First-principles data

[HSE06] BaTiSi3O9 (P-6c2): high-frequency dielectric constant ε_∞ = 2.99, refr. index = 1.73, linear birefringence = 0.030, sub-bandgap reflectance = 0.071, high-frequency polarizability α_∞ = 17.9 Å³ per formula unit; vs measured: refractive index 1.76 (benitoite, at 589 nm, single listed value), size of the birefringence 0.047 (benitoite, single crystal, natural gem)
[r²SCAN] monoclinic TiMgSiO5 (Cc): high-frequency dielectric constant ε_∞ = 3.90, lattice contribution to the static dielectric constant = 36.0, refr. index = 1.97, linear birefringence = 0.182, sub-bandgap reflectance = 0.107, high-frequency polarizability α_∞ = 10.4 Å³ per formula unit
[r2SCAN+U+rVV10 and HSE06] tetragonal MnCoS2 (P-4m2): high-frequency dielectric constant ε_∞ = 6.41, lattice contribution to the static dielectric constant = 3.90, refr. index = 2.53, linear birefringence = 0.478, sub-bandgap reflectance = 0.188, high-frequency polarizability α_∞ = 11.9 Å³ per formula unit
[HSE06] cubic In5AuS8 (F-43m): high-frequency dielectric constant ε_∞ = 7.28, refr. index = 2.70, linear birefringence = 0.000, sub-bandgap reflectance = 0.211, high-frequency polarizability α_∞ = 51.7 Å³ per formula unit
[r²SCAN] half-Heusler BiNiY: high-frequency dielectric constant ε_∞ = 19.6, lattice contribution to the static dielectric constant = 2.86, refr. index = 4.43, linear birefringence = 0.000, sub-bandgap reflectance = 0.399, high-frequency polarizability α_∞ = 13.8 Å³ per formula unit
[HSE06] monoclinic palladium(II) disulfate (P2_1/c): high-frequency dielectric constant ε_∞ = 2.91, refr. index = 1.71, linear birefringence = 0.018, sub-bandgap reflectance = 0.068, high-frequency polarizability α_∞ = 12.3 Å³ per formula unit
[HSE06] trigonal V2TbK2RbO8 (P-3m1): high-frequency dielectric constant ε_∞ = 3.05, refr. index = 1.75, linear birefringence = 0.008, sub-bandgap reflectance = 0.074, high-frequency polarizability α_∞ = 22.7 Å³ per formula unit
[r2SCAN and r2SCAN+rVV10] monoclinic As2S3O12 (P2_1/c): high-frequency dielectric constant ε_∞ = 2.85, lattice contribution to the static dielectric constant = 4.71, refr. index = 1.69, linear birefringence = 0.108, sub-bandgap reflectance = 0.065, high-frequency polarizability α_∞ = 21.1 Å³ per formula unit
[r²SCAN] monoclinic W2Ta2O11 (C2) (remark: has imaginary modes): high-frequency dielectric constant ε_∞ = 3.74, refr. index = 1.93, linear birefringence = 0.088, sub-bandgap reflectance = 0.101, high-frequency polarizability α_∞ = 32.6 Å³ per formula unit, highest polar longitudinal optical phonon frequency = 1013 1/cm
[HSE06] BaAg2GeTe3S (P1): high-frequency dielectric constant ε_∞ = 7.74, refr. index = 2.78, linear birefringence = 0.232, sub-bandgap reflectance = 0.222, high-frequency polarizability α_∞ = 39.4 Å³ per formula unit
[r2SCAN+rVV10 and HSE06] orthorhombic UCuCsSe3 (Cmcm): high-frequency dielectric constant ε_∞ = 5.88, lattice contribution to the static dielectric constant = 4.69, refr. index = 2.43, linear birefringence = 0.518, sub-bandgap reflectance = 0.173, high-frequency polarizability α_∞ = 25.7 Å³ per formula unit
[r²SCAN] rhombohedral barium hexafluorogermanate (R-3m) (remark: has imaginary modes): high-frequency dielectric constant ε_∞ = 2.25, refr. index = 1.50, linear birefringence = 0.026, sub-bandgap reflectance = 0.040, high-frequency polarizability α_∞ = 7.76 Å³ per formula unit, highest polar longitudinal optical phonon frequency = 653 1/cm
[r2SCAN+U and HSE06] orthorhombic CoY2BaO5 (Pnma) (remark: has imaginary modes): high-frequency dielectric constant ε_∞ = 4.19, refr. index = 2.05, linear birefringence = 0.032, sub-bandgap reflectance = 0.118, high-frequency polarizability α_∞ = 15.3 Å³ per formula unit, highest polar longitudinal optical phonon frequency = 606 1/cm
[HSE06] Eu2Si5N8 (Pmn21): high-frequency dielectric constant ε_∞ = 4.58, refr. index = 2.14, linear birefringence = 0.027, sub-bandgap reflectance = 0.132, high-frequency polarizability α_∞ = 23.5 Å³ per formula unit
[r2SCAN and r2SCAN+rVV10] monoclinic LiOH·H2O (C2/m): high-frequency dielectric constant ε_∞ = 2.26, lattice contribution to the static dielectric constant = 2.33, refr. index = 1.50, linear birefringence = 0.075, sub-bandgap reflectance = 0.041, high-frequency polarizability α_∞ = 3.11 Å³ per formula unit; vs measured: refractive index 1.46 (monoclinic, at 589 nm, least principal value, 298 K)
[HSE06] tetragonal In2La2BaO7 (P4_2/mnm): high-frequency dielectric constant ε_∞ = 4.09, refr. index = 2.02, linear birefringence = 0.007, sub-bandgap reflectance = 0.115, high-frequency polarizability α_∞ = 22.3 Å³ per formula unit